Relaxed structures from a DFT study of Hf on La's site next to Hf on La's site in La2O3 (P-3m1)

They can include metastable forms, forms that only their symmetry keeps from distorting, and reference structures, such as a clean host or a free molecule. Many lattices were held, and may come from another functional. Learned potentials proposed many of the starting structures, and made any amorphous part.

A supercell with the defect (2 Hf, 46 La and 72 O atoms, charge -1, net moment 1 μB), relaxed in HSE06:
120
Lattice="0 13.6321 0 11.8057 -6.816 0 0 -6.816 -12.254" pbc="T T T"
O 7.796 -6.89 -12.222
O 11.777 -6.682 -12.078
O 9.648 -3.538 -12.096
O 7.759 -0.084 -12.12
O 6.148 3.208 -12.046
La 6.034 -8.047 -10.75
La 9.89 -7.975 -10.778
La 9.728 -1.231 -10.77
La 5.887 -1.103 -10.752
La 4.049 2.367 -10.773
La 2.064 5.824 -10.799
La 7.811 -4.618 -10.734
La 0.042 -4.522 -10.7
La 3.912 -4.487 -10.676
La 11.635 -4.548 -10.713
La 1.933 -0.858 -10.743
La 7.901 2.172 -10.738
O 0.047 4.606 -10.299
O 1.95 1.376 -10.16
O 7.946 -9.159 -10.108
O 5.824 -5.761 -10.087
O 7.797 -2.342 -10.111
O 0.102 -2.219 -10.126
O 3.831 -2.154 -10.147
O 9.951 1.029 -10.149
O 3.997 4.627 -10.1
O 9.772 -5.729 -10.041
O 5.884 1.116 -10.026
O 1.971 -5.572 -9.923
O 9.819 -8.006 -8.397
O 5.934 -1.168 -8.369
O 9.805 -1.194 -8.366
O 1.992 5.77 -8.397
O 5.989 -7.997 -8.307
O 7.812 -4.586 -8.297
O 11.724 -4.493 -8.259
O 1.956 -0.943 -8.27
O 7.942 2.198 -8.308
O 3.948 2.317 -8.255
O 11.767 -11.308 -8.248
O 3.972 -4.461 -8.189
La 11.791 -9.009 -7.655
La 3.934 -2.156 -7.689
La 5.915 1.119 -7.65
La 7.914 4.467 -7.651
La 3.918 4.62 -7.68
La 0.074 4.652 -7.717
La 9.784 -5.768 -7.625
La 5.883 -5.735 -7.631
La 7.858 -2.329 -7.647
La 9.893 1.075 -7.628
La 1.945 1.3 -7.583
La 1.952 8.003 -7.601
O 11.464 -6.945 -6.251
O 1.954 3.732 -6.321
O 0.021 6.769 -6.258
O 4.248 -0.083 -6.225
O 3.978 6.76 -6.173
O 7.867 -6.874 -6.112
O 1.94 -3.298 -6.095
O 7.9 -0.042 -6.055
O 5.972 3.32 -6.057
O 9.782 3.462 -6.074
O 9.705 -3.37 -5.997
O 5.984 -3.312 -6.049
O 1.944 1.173 -5.013
La 11.722 -4.499 -4.688
La 1.957 -1.163 -4.695
La 5.931 -1.107 -4.672
La 3.969 2.241 -4.695
La 9.773 -7.951 -4.605
La 3.916 -4.432 -4.605
La 2 5.671 -4.627
La 5.908 5.692 -4.572
La 7.897 -4.475 -4.521
La 9.813 -1.18 -4.502
La 7.878 2.258 -4.547
La 0.086 9.226 -4.478
O 4.01 -2.151 -4.005
O 0.068 4.584 -3.976
O 2.005 7.897 -3.986
O 5.875 7.962 -3.952
O 11.736 -8.933 -3.94
O 9.851 -5.724 -3.947
O 9.902 1.165 -3.911
O 3.95 4.494 -3.944
O 7.839 4.527 -3.855
O 7.774 -2.197 -3.775
O 5.869 1.111 -3.85
O 0.426 2.067 -2.362
O 2.232 -0.668 -2.298
O 3.638 2.136 -2.325
O 4.108 9.363 -2.167
O 7.883 -4.616 -2.1
O 9.864 -1.096 -2.055
O 7.794 2.234 -2.113
O 1.971 5.713 -2.066
O 5.851 5.651 -2.116
O 11.773 2.361 -2.007
O 9.884 5.71 -1.963
Hf 3.622 -2.288 -1.941
O 5.482 -1.295 -1.814
La 9.999 -5.572 -1.604
La 11.793 -2.398 -1.612
La 3.888 4.453 -1.568
La 2.048 8.113 -1.606
La 0.266 11.506 -1.62
La 7.861 -2.328 -1.46
La 5.728 1.082 -1.496
La 9.815 1.17 -1.491
La 7.87 4.528 -1.487
La 5.906 7.96 -1.498
Hf 2.032 1.238 -1.286
O 2.419 10.756 -0.365
O 0.513 0.295 -0.166
O 1.973 3.039 -0.178
O 5.693 3.294 -0.083
O 10.016 -3.481 -0.043
O 3.544 0.502 -0.021
O 3.902 7.076 -0.008
